Computed values

According to DFT-HSE06, ordered W$_{0.5}$Mo$_{0.5}$S$_{0.75}$Se$_{1.25}$ (P3m1, #156) has a calculated largest eigenvalue gap in the neighborhood of the Fermi level of 1.176 eV and a calculated electronic gap between occupied and empty levels of 1.176 eV. According to DFT-PBEsol, ordered Cd$_{0.2}$Hg$_{0.4}$Zn$_{0.4}$Te (Cm, #8) has a calculated largest eigenvalue gap in the neighborhood of the Fermi level of 0.290 eV and a calculated electronic gap between occupied and empty levels of 0.290 eV. At the PBE0 level, a C substitutional on N (site 6 of 6) in YGa$_{4}$AlN$_{6}$ (P3m1, #156) (with 16.7% carbon) (remark: doubtful) shows a calculated largest eigenvalue gap in the neighborhood of the Fermi level of 0.827 eV, a total spin magnetic moment of the cell of 0.360 μB and a max. atomic spin moment m$_{s}$ of 0.149 μB. At the HSE06@PBE level, a neutral S vacancy (site 3 of 5) in ordered Cd$_{0.8}$Hg$_{0.2}$S (Cm, #8) (calculated in a cell of 30 atoms) shows a calculated largest eigenvalue gap in the neighborhood of the Fermi level of 1.413 eV and a calculated electronic gap between occupied and empty levels of 1.413 eV. At the DFT-PBE level, SrAg$_{4}$PbO$_{4}$ (C2, #5) shows a calculated largest eigenvalue gap in the neighborhood of the Fermi level of 1.807 eV and a calculated electronic gap between occupied and empty levels of 1.807 eV. At the r2SCAN0 level, PbSnSTe (R3m, #160) shows a calculated largest eigenvalue gap in the neighborhood of the Fermi level of 1.567 eV and a calculated electronic gap between occupied and empty levels of 1.567 eV. According to DFT-HSE06, Br substituting for Se (next to 1 Cd and 3 Mg) in MgCdSe2 (P63mc) (25% Br) has a calculated largest eigenvalue gap in the neighborhood of the Fermi level of 1.375 eV and a calculated electronic gap between occupied and empty levels of 0.000 eV. According to PBEsol0, a neutral Ni vacancy in schafarzikite-type NiSb$_{2}$O$_{4}$ (calculated in a cell of 28 atoms) (remark: not the ground state) has a calculated largest eigenvalue gap in the neighborhood of the Fermi level of 2.292 eV, a calculated electronic gap between occupied and empty levels of 2.292 eV, a total spin magnetic moment of the cell of 4 μB and a max. atomic spin moment m$_{s}$ of 1.693 μB. At the r2SCANh level, a neutral Cr vacancy in LiCrS2 (C2/m) (32-atom cell) (remark: doubtful: the moment doesn't fit the electron count, so bands are partly filled on this k-mesh) shows a calculated largest eigenvalue gap in the neighborhood of the Fermi level of 1.299 eV, a calculated electronic gap between occupied and empty levels of 0.000 eV, a total spin magnetic moment of the cell of 2.5 μB and a max. atomic spin moment m$_{s}$ of 2.949 μB. According to PW91, a F substitutional on O (site 2 of 2) in SiO$_{2}$ (P6$_{3}$22, #182) (1 of 24 replaced) has a calculated largest eigenvalue gap in the neighborhood of the Fermi level of 4.532 eV and a calculated electronic gap between occupied and empty levels of 0.000 eV. In the lab, undoped SiO2 (phase not stated) shows a band gap of 9.0 eV (indirect). At the HSEsol level, β-Bi$_{2}$Ti$_{4}$O$_{11}$ shows a calculated largest eigenvalue gap in the neighborhood of the Fermi level of 3.447 eV and a calculated electronic gap between occupied and empty levels of 3.447 eV. When Bi2Ti4O11 (monoclinic, C2/c) is measured, the optical gap is 3.24 eV (powder, UV-Vis diffuse reflectance). According to HSE06+D3(BJ), ordered Sc$_{0.6}$In$_{0.2}$Al$_{0.2}$N (Cm, #8) has a calculated largest eigenvalue gap in the neighborhood of the Fermi level of 2.011 eV and a calculated electronic gap between occupied and empty levels of 2.011 eV. According to DFT-HSE06, Rb2Sn2O3 (R-3m) has a calculated largest eigenvalue gap in the neighborhood of the Fermi level of 2.088 eV and a calculated electronic gap between occupied and empty levels of 2.088 eV. At the DFT-PBE level, Mg2ZnO3 (P-3m1) (under +3% of biaxial strain in the (0001) plane ({111} on the underlying cubic axes)) shows a calculated largest eigenvalue gap in the neighborhood of the Fermi level of 2.918 eV and a calculated electronic gap between occupied and empty levels of 2.918 eV. According to DFT-HSE06, a neutral N vacancy (site 3 of 6) in InAl$_{2}$N$_{3}$ (P3m1, #156) (calculated in a cell of 48 atoms) has a calculated largest eigenvalue gap in the neighborhood of the Fermi level of 1.891 eV and a calculated electronic gap between occupied and empty levels of 0.000 eV. At the r2SCAN+rVV10 level, ordered Ge$_{0.25}$Si$_{0.75}$ (P$\bar{6}$m2, #187) shows a calculated largest eigenvalue gap in the neighborhood of the Fermi level of 0.515 eV and a calculated electronic gap between occupied and empty levels of 0.515 eV.